| Crystal | Case | Functional | Remark | Core-level Hf 4f7/2 binding energy (from the vacuum level of the adsorbate-free surface, calibrated to one measured line) [eV] |
|---|---|---|---|---|
| pristine (001) facet of m-HfO2 | surface Hf atom (bonded to 5 O, and to O and C of the adsorbate; 0.8 Å below the adsorbate-free surface's top heavy atom) beside intact adsorbed CO2, coverage = 0.95/nm2 | r2SCAN ΔSCF on r2SCAN+rVV10 geometries | its lab check passed, but had no case like this; the surface is metastable, as it has a lower form; its calibration, in a metal, may not carry over; less sure for a transition metal in a compound | 22.46 |